crystal  system  theory  remark  result
free-standing (211) slab of antipolar orthorhombic (Pbca) Hf0.5Zr0.5O2 with 5 cation layers  indexing cell 10.0 × 5.2 × 5.1 Å, alternate-plane Hf/Zr order, substitution per face: 4 NH for O per 90 Å²  r2SCAN+rVV10  not checked against measurements; sensitive to the arrangement of H  ⟨dM–O⟩ for μ_2-O at the higher-E_vac surface 2.01 Å; average partial charge (Bader) of O with cation coordination number 2 at the higher-vacuum-level termination -1.28 e; ⟨dM–O⟩ for μ_3-O at the higher-E_vac surface 2.15 Å; average partial charge (Bader) of O with cation coordination number 3 at the higher-vacuum-level termination -1.34 e; ⟨dM–O⟩ for μ_4-O at the higher-E_vac surface 2.18 Å; average partial charge (Bader) of O with cation coordination number 4 at the higher-vacuum-level termination -1.35 e
freestanding (111)-oriented HfO2 thin film 6 cation layers thick, cut from the ferroelectric orthorhombic Pca2_1 phase  polar axis [001], adsorbed species: OH⁻ (positive face) and H⁺ (negative face), 1 each per 45 Å²  r2SCAN+rVV10  not checked against measurements  average bond length of 2-fold coordinated O at the positive polar surface 2.02 Å; mean Bader charge of 2-coordinate oxygen at the positively polarised face -1.28 e; average bond length of 3-fold coordinated O at the positive polar surface 2.16 Å; mean Bader charge of 3-coordinate oxygen at the positively polarised face -1.33 e; average bond length of 4-fold coordinated O at the positive polar surface 2.18 Å; mean Bader charge of 4-coordinate oxygen at the positively polarised face -1.34 e